Simulation summary

CsZn2I5 (C2, No. 5) by DFT (PBEsol) -> ΘD (elastic) 92.13 K
CaZnSi (P-6m2, No. 187) by DFT (PBEsol) -> ΘD (elastic) 405.9 K
BaSn3O4 (P-62c, No. 190) by r2SCAN meta-GGA -> ΘD (elastic) 243.0 K
RbAlBiH (P3m1, No. 156) by SG4 -> ΘD (elastic) 189.6 K
Na2CdPbO4 (P2/m, No. 10) by DFT (PBEsol) -> ΘD (elastic) 366.0 K
MoFeIr2 (P4/mmm) by DFT (PBEsol) -> ΘD (elastic) 497.1 K
InGa5P6 (Pmm2) by PET-OMat-S (machine-learned potential) -> ΘD (elastic) 386.9 K
Cu2CdGeS3Se (Cm, No. 8) by DFT (PBEsol) -> ΘD (elastic) 290.2 K
MgTaCo2 (Fm-3m, No. 225), on the lattice of MgTaRu2 by r2SCAN meta-GGA -> ΘD (elastic) 382.2 K
CaLaY2Te4 (P2/m, No. 10) by DFT (PBEsol) -> ΘD (elastic) 229.4 K
WRu2Ni (P4/mmm) by DFT (PBEsol) -> ΘD (elastic) 482.8 K
BeAg2GeO4 (I-4, No. 82) by r2SCAN meta-GGA -> ΘD (elastic) 331.3 K
CoAu2In (Pmmm) by SevenNet-0 (machine-learned potential) -> ΘD (elastic) 105.4 K
SnCdS2 (P-3m1, No. 164) by r2SCAN meta-GGA -> ΘD (elastic) 262.1 K
Pb2BeSnTe4 (P2/m, No. 10) by DFT (PBEsol) -> ΘD (elastic) 192.7 K
TaMoCN (P3m1, No. 156), P3m1 order with 19% unlike pairs by PET-MAD-S 1.6 (machine-learned potential) -> ΘD (elastic) 571.2 K
K2YBiS4 (P2/m, No. 10) by r2SCAN meta-GGA -> ΘD (elastic) 296.0 K
BiO2 (C2/c) by r2SCAN meta-GGA -> ΘD (elastic) 303.8 K
KAlSe2 (I-42d) by DFT (PBEsol) -> ΘD (elastic) 162.8 K
AgNbO3 (C2/m, No. 12) by r2SCAN meta-GGA -> ΘD (elastic) 273.9 K
MnCoPt6 (P4mm) by MACE-MPA-0 (machine-learned potential) -> ΘD (elastic) 301.7 K
LaCdPS (R-3m), on the lattice of LaZnPS by DFT (PBEsol) -> ΘD (elastic) 281.3 K
MgAg2TiSe4 (I-4) by BEEF-vdW -> ΘD (elastic) 167.4 K
Nb3C4 (Immm, No. 71) by DFT (PBEsol) -> ΘD (elastic) 606.0 K
ordered NaMg0.5Hg0.5F3 (R3, No. 146), R3 order with 77% unlike pairs by PET-MAD-S 1.6 (machine-learned potential) -> ΘD (elastic) 302.2 K
BaSr3S4 (P4/mmm) by AM05 -> ΘD (elastic) 308.8 K
Pd4AuCuSn4 (Pm, No. 6) by DFT (PBEsol) -> ΘD (elastic) 183.7 K
PbTe (Cmcm, No. 63) by DFT-LDA -> ΘD (elastic) 165.3 K; vs observed: PbTe (cubic, Fm-3m): Debye temperature 125 K (single crystal)
InBPSb (P3m1, No. 156) by DFT (PBEsol) -> ΘD (elastic) 352.7 K
CsScSSe (R3m) by DFT-LDA -> ΘD (elastic) 291.9 K
Mo2GaC (P-6m2, No. 187) by MACE-MPA-0 (machine-learned potential) -> ΘD (elastic) 444.7 K
La4SnSbTe2 (P2/m, No. 10), on the lattice of La4SnAsTe2 by r2SCAN meta-GGA -> ΘD (elastic) 230.3 K